Calculated properties

[HSE] ZnBeTe₂ in Pmc2₁: calculated band gap = 2.5 eV
[HSE] ZrTiSe2Te2 in P3m1: calculated band gap = 0.0 eV
[HSE] V₄C₂AsSe in P6̄m2, on the lattice of Ti4C2AsSe: density of states within about 0.2 eV of the Fermi level = 0.497 states/eV per atom
[r²SCAN] cristobalite-type PNO in I2₁2₁2₁, -3% biaxial strain in the (010) plane: volume = 12 Å³ per atom